Task: estimate the DFT (PBEsol) result for Sr3Mn2FeO9 [No. 156].
Answer: density of states within about 0.4 eV of the Fermi level 0.271 states/eV per atom, spin polarisation near the Fermi level 32.24 % and largest spin moment on one atom 2.740 μB

Task: estimate the HSE12s result for La2Rh3ZnSi4 [No. 115].
Answer: density of states within about 0.4 eV of the Fermi level 0.498 states/eV per atom

Task: estimate the OFR2 result for neutral interstitial oxygen in LaSc2O4 [No. 227] (56-atom cell).
Answer: density of states within about 0.4 eV of the Fermi level 0.206 states/eV per atom

Task: estimate the HSE12s result for SrZn3Sb3 [R-3] (remark: doubtful).
Answer: density of states within about 0.4 eV of the Fermi level 0.344 states/eV per atom

Task: estimate the r2SCAN+SOC result for ordered Hf0.5Ti0.5Ir2Ga [No. 65].
Answer: density of states within about 0.4 eV of the Fermi level 0.260 states/eV per atom and energy of mixing from TiIr2Ga and HfIr2Ga in the I4/mmm structure 8.536 meV/atom

Task: estimate the HSE06 hybrid DFT result for Zr substituting for Ti (next to 4 Pt, 4 Ti and 4 Zn) in Ti3Pt2Zn [Pmma] (1 in 12).
Answer: density of states within about 0.4 eV of the Fermi level 0.377 states/eV per atom and spin polarisation near the Fermi level 15.58 %

Q: What does MVS give for a neutral N-on-Si antisite in Ti2SiN [P63/mmc] (32-atom cell)?
A: The density of states within about 0.4 eV of the Fermi level is 0.423 states/eV per atom.

Q: What does rev-vdW-DF2 give for TiTe2 [P63mc]?
A: The density of states within about 0.4 eV of the Fermi level is 0.532 states/eV per atom.

Task: estimate the HSE06 hybrid DFT result for a neutral Rh-on-Mg antisite in MgRh2Si [P4/mmm] (32-atom cell) (remark: doubtful: a missing or small moment may come from starting with too little spin, or none).
Answer: density of states within about 0.4 eV of the Fermi level 0.277 states/eV per atom

Q: What does WC give for tetragonal Pt2Si?
A: The density of states within about 0.4 eV of the Fermi level is 0.275 states/eV per atom.

Task: estimate the DFT (PBEsol) result for a neutral Ti-on-Mg antisite in MgTi5 [P-6m2] (24-atom cell).
Answer: density of states within about 0.4 eV of the Fermi level 1.199 states/eV per atom

Q: What does AM05 give for neutral niobium on the tantalum site in TaNb2Mn3 [No. 123] (24-atom cell)?
A: The density of states within about 0.4 eV of the Fermi level is 0.509 states/eV per atom.